* adsorbed OSiO on Si-terminated NbSi2(10-12): rev-vdW-DF2 adsorbate net charge from Bader charge analysis -1.81 e, work function change upon adsorption at one adsorbate per 1.53 nm² -0.14 eV, maximum harmonic vibrational wavenumber of the adsorbate 653 cm^-1
* cleavage of chlorine from surface-bound NiCl2, with NiCl and Cl both staying adsorbed, on NiSi2(111) terminated by silicon: rev-vdW-DF2 (remark: it probably has a faster way to split) nickel-chlorine distance in the activated complex (bond being broken) 3.60 Å, ν_imag of the transition state (magnitude, slab frozen) 38 cm^-1, net atomic Bader charges summed over the adsorbate in the transition state -1.26 e, zero-point energy correction to the forward activation energy 0.00 eV
* stack of two antiparallel SnSe2 monolayers slipping from the AbC AcB to the AbC BaC stacking sequence, stacking listed bottom to top, anions in uppercase: optB86b-vdW (remark: not checked against measurements) in-plane lattice parameter a constrained to the monolayer value 3.831 Å, shift in the vacuum electrostatic potential step, Δ(V_above − V_below) -60.0 mV, 2D ferroelectric polarization (half the magnitude of the out-of-plane dipole change per area on switching) 0.266 pC/m, 2D elastic tensor component C11 of one layer 62.9 N/m, 2D elastic tensor component C12 of one layer 15.0 N/m
* aqueous equilibrium [MoO3(OH)]⁻ + C2H4O3 ⇌ [MoO2(C2H2O3)(OH)(H2O)]⁻, ligand, in any protonation state: glycolate: ωB97M-V/SMD//B3LYP-D4 with no outer waters (remark: not checked against measurements, and ωB97M-V/SMD's mean absolute error on binding constants is 8.1 log units) logarithm of the equilibrium constant (log_10 K) at 25 °C 1.7, ΔrG° at 25 °C -10.0 kJ/mol
* process TaF4(OH)(g) + e⁻ → TaF3(OH)(g) + F⁺(g) + 2e⁻: r2SCAN-D4//ωB97X-D3(BJ) (remark: not checked against measurements) 0 K thermochemical threshold energy 23.64 eV
* dissociative ionization of gas-phase BHBr2 by electron impact to give BHBr⁺ + Br + 2e⁻: B2GP-PLYP-D3(BJ)//ωB97X-D3(BJ) (remark: not checked against measurements) 0 K thermochemical threshold energy 11.76 eV
* otherwise hydrogen-terminated Si(001) 2x1 surface whose outermost substrate layer is Ge, reaction SiH2* → Si* + H2(g) (elimination from an adsorbed fragment; the group's H leaves with one of its own H atoms) bridging the two atoms of one dimer (Ge and Ge), surface supercell of 2.36 nm²: transition-state theory on ωB97M-V//r2SCAN+rVV10 with a CCSD(T) cluster correction (remark: not checked against measurements; a higher saddle may lie on the way) log10(k/s⁻¹) at 400 °C -1.1, log10(k/s⁻¹) at 600 °C 2.1, log10(k/s⁻¹) at 800 °C 4.2, log10(k/s⁻¹) at 1000 °C 5.5
* aqueous cleavage of the Ge-S bond of Ge(OH)3-SGeH3 (a cluster model of sulfur-passivated germanium) by HCl, reactants plus 3 explicit H2O, preformed etchant complex conc. 1 M, associative mechanism: ωB97M-V/C-PCM//B3LYP-D4 (remark: this method missed its lab check; the change with temperature is unreliable) lg(k/s⁻¹) per bond from Eyring theory at 80 °C and c(preassociated etchant) = 1 mol/L 1.9
* amorphous SiO2 with 1.4 free OH per nm², etch step (*O)3SiF + HF(g) + HF(g) → (*O)2SiF2 + *OH + HF(g) (HF breaking the Si-O back bond, with a second HF as the proton's relay), at the Si that starts bonded to F at 1.58, O at 1.63, O at 1.63 and O at 1.65 Å, whose 1.65 Å bond breaks, 1.45 nm² cell: RPBE//r2SCAN+rVV10 (remark: r2SCAN+rVV10 missed its lab check on barriers; a lower adsorbed state, with the proton already passed, may exist; a lower path may exist; one patch of a glass that a learned potential made; one site of one small amorphous model; other bonds change too; the surface is metastable, as it has a lower form) Ea (from the adsorbed state) 0.92 eV, overall activation energy (maximum energy rise from any state to any later state, desorption included) 1.01 eV
* O vacancy near the interface of HfO2/SiO2 on Si(001), 0.1 Å into the amorphous HfO2 from interface 2, the first interface of SiO2 with HfO2, at a site bonded to 2 Hf + 1 Si, Fermi level at the VBM of Si, against O2 molecules: HSE06 hybrid DFT (remark: one site in one model; the defect moves or rebonds away from this site; includes a wider rearrangement of the stack; not converged with the cell's size; a lower structure may be missing; not checked against measurements) ΔEf, charge state +2 3.58 eV
* one F atom replacing one O atom in a-InGaZnO4 at a reduced density of 5.24 g/cm³, site: O, original bonds: O–Ga 1.86 Å, O–Ga 1.88 Å, O–Zn 2.04 Å: DD-PBE0 (remark: a learned potential made the glass; not checked against measurements; one site in one model) transition level ε(1+/1−) measured down from the CBM -0.17 eV
* gaseous SiH3OO, name: silylperoxyl radical: binary-encounter-Bethe (BEB) theory on Hartree-Fock orbitals with an ωB97M-V threshold (remark: not checked against measurements) kiz (Maxwellian, Te = 2 eV) 5.9e-17 m³/s, kiz (Maxwellian, Te = 3 eV) 6.6e-16 m³/s, kiz (Maxwellian, Te = 5 eV) 5.6e-15 m³/s, kiz (Maxwellian, Te = 10 eV) 3.6e-14 m³/s
* (-103) twin boundary in the monoclinic phase of HfO2: r2SCAN meta-GGA (remark: a lower structure may exist; may depend on the cell's size) shortest Hf-Hf distance 3.11 Å, minimum Hf-O distance 1.99 Å, shortest O-O distance 2.50 Å
* cleavage of hydrogen from surface-bound C2H5, with CH3CH and H both staying adsorbed, on Al3Ti(110) terminated by aluminum: rev-vdW-DF2 (remark: this method missed its lab check) reaction barrier measured from the adsorbed reactant 1.03 eV
* gaseous HfCp2Me, name: bis(cyclopentadienyl)(methyl)hafnium: ωB97M-V without VV10//ωB97X-D3(BJ) total dipole moment 1.65 D
* NH3 on the rutile GeO2 (110) surface, bare, undissociated, 0.93 molecules/nm²: r2SCAN+rVV10 (remark: depends on the slab's thickness) Ead (negative values indicate attraction to the surface) -1.95 eV